{"compound": "KH3F4", "space_group": "R-3c", "system": "+1.5% axial strain in the [1-100] direction", "method": "PBE", "mean transverse strain [%]": -0.808}
{"compound": "Sc2GaAlO6", "space_group": "P-6m2", "system": "-0.8% axial strain in the [0001] direction", "method": "PBEsol", "mean transverse strain [%]": 0.249}
{"compound": "FePt2Ni", "space_group": "P4/mmm", "system": "-2% axial strain in the [001] direction", "method": "PBEsol", "mean transverse strain [%]": 0.725}
{"compound": "TaNb2C3", "space_group": "P-3m1", "system": "+2.4% axial strain in the [0001] direction", "method": "PBE", "mean transverse strain [%]": -0.597}